Calculated properties

Crystal, System, Method, Remark, Boron-11 quadrupole coupling constant (QCC) [MHz], EFG asymmetry (V_xx − V_yy)/V_zz, Voronoi atomic spin population ρ [electrons], Integrated s spin density inside the atomic PAW sphere [electrons], Atomic p spin population ρ_p (PAW sphere) [electrons]
c-BN, "hydrogen in an interstitial position complexed with an oxygen dopant on a nitrogen site (H_i–O_N), charge +1, spin 1/2, about C3v symmetry, nucleus: B with 4 N at 1.55 to 1.59 Å, 2.68 Å from the atom with the most spin, mean of 6 alike", DFT-HSE06, this charge is never the stable one, -0.28, 0.78, 0.003, 0.001, 0.001